Calculated properties

compound & symmetry & case & method & calculated E_gap [eV] \\
\hline
SiCl₃ & R-3 & -1.6% (0001) biaxial strain & r²SCAN+rVV10 & 5.60 \\